DFT results

formula & space group & case & functional & remark & result \\
\hline
Zr6N & P-31m & - & r²SCAN & - & lattice constant a 5.684 Å; unit cell dimension c 5.182 Å; density 6.428 g/cc; average nearest-neighbor distance ⟨d$_{NN}$⟩ 2.258 Å; mean nearest-neighbor distance d$_{NN}$(Zr) 2.258 Å \\
Sr2Pt2InSn3 & Cm & (010) surface, 11.1 Å film & r²SCAN & - & surface energy per unit area 0.91 J/m^2 \\
Ir$_2$YO$_6$ & #162 & (11-20) face, 5.2 Å thin film & HSE & not the ground state & valence band maximum below the vacuum level 6.11 eV \\
Pt$_3$SnS$_8$ & #10 & isolated sheet, 3-layer-thick film & HSE12s & - & valence band maximum below the vacuum level 6.69 eV \\
NiNbHfGe$_2$ & #12 & substitutional Al impurity at the Ni site, 1 out of 6 & GGA-PBEsol & - & density of electronic states g(E) within roughly 0.4 eV on either side of the Fermi level 0.438 states/eV per atom \\
NiPtRh$_2$ & #123 & substitutional Li impurity at the Ni site, 1 out of 8 & GGA-PBEsol & - & density of electronic states g(E) within roughly 0.4 eV on either side of the Fermi level 1.401 states/eV per atom; DOS spin polarization near E$_F$ -16.89 %; net magnetic moment of the simulation cell (spin only) 11.89 μB; largest local spin magnetic moment μ$_{spin}$ 0.793 μB \\
HfIn$_2$Cl$_2$Br$_4$ & #12 & (001) face, 11.9 Å thin film & vdW-DF-cx & - & calculated minimum vertical band gap 2.993 eV \\
NbTaAsP & #8 & - & r²SCAN & - & density of electronic states g(E) within roughly 0.4 eV on either side of the Fermi level 0.200 states/eV per atom; mixing enthalpy with respect to Cm Nb$_2$AsP and Cm Ta$_2$AsP -1.085 meV/atom \\
Sn$_2$In$_2$AlPtSr$_3$ & #38 & - & HSE & doubtful: it includes the strain energy of another functional's geometry & enthalpy of formation -0.65 eV/atom \\
Sr7Au3 & P63mc & - & GGA-PBEsol & - & density of electronic states g(E) within roughly 0.4 eV on either side of the Fermi level 0.802 states/eV per atom \\
MoTi$_2$Si$_2$ & #127 & neutral Mo-site vacancy, 40-site supercell, all Δμ = 0 relative to the elemental phases & HSE & doubtful: it includes the strain energy of another functional's geometry & formation enthalpy 3.19 eV \\
MoTi$_2$HfN$_4$ & #164 & neutral Hf-on-Ti antisite, supercell of 32 atoms & r2SCAN+SOC & - & density of electronic states g(E) within roughly 0.4 eV on either side of the Fermi level 0.440 states/eV per atom \\